When cubic BaPtSi in P2_13 is calculated with HSE06 with spin–orbit coupling, the 300 K intrinsic carrier concentration is 9.8e+20 cm⁻³, the 600 K intrinsic carrier concentration is 1e+21 cm⁻³ and the 900 K intrinsic carrier concentration is 1e+21 cm⁻³. When monoclinic Sr2SiSe2S2 in P2_1/m is calculated with r2SCAN+rVV10 and r2SCAN, the strongest IR peak position is 440 cm-1, the integrated intensity of the strongest infrared absorption band is 441 km/mol, the infrared intensity sum is 2050 km/mol and the highest longitudinal-optic (LO) polar mode frequency is 543 cm-1.